Crystal & Functional & Remark & Result \\
\hline
P63/mmc Ti2GaC(10-10) on R3m GeTe(11-20) & r2SCAN+rVV10 & this method failed a lab check: work of separation & work of separation W$_{sep}$ 1.33 J m⁻² \\
amorphous Al0.9Mg0.1O1.45 on Ge & r2SCAN with hybrid band edges & a learned potential made the glass; this method failed its lab check & conduction band lineup (Al$_{0.9}$Mg$_{0.1}$O$_{1.45}$ measured from Ge) 2.926 eV; valence band lineup (Ge measured from Al$_{0.9}$Mg$_{0.1}$O$_{1.45}$) 3.541 eV \\